Simulation summary

revTPSS gives hexagonal Sn$_{2}$V (P6$_{2}$22) an average DOS within approximately ±0.2 eV of the Fermi level of 0.543 states/eV per atom, a spin polarization near the Fermi level of 8.59 % and a largest on-site spin moment of 0.878 Bohr magnetons.
HSE06@PBE gives ilmenite lithium metaniobate a theoretical VBM–CBM gap of 5.90 eV. In the lab, LiNbO3 (R3c) shows an optical gap of 3.9 eV (single crystal).